Computed values

Task: estimate the Stillinger-Weber (force field) result for ZnHgCd2Te4 (C2, monoclinic).
Answer: ΔH_mix relative to ZnCdTe2 (I-42d) and HgCdTe2 (I-42d) 1.910 meV per atom